Computed values

MgBr2 (0001)/ZnO (0001)A
functional: r²SCAN+rVV10 with HSE06 band edges
valence band offset (film relative to the substrate): 0.579 eV
conduction band offset (film relative to the substrate): 3.52 eV